## HgAsP, (112̄0)-cut slab, about 9 Å thick (on the ordered crystal's own axes), with N for the outermost P
PBEsol results
IP: 4.9 eV

## trigonal lead iodide (P3m1), two-dimensional (2D) nanosheet, 1 layer
r2SCAN+rVV10 results
IP: 6.6 eV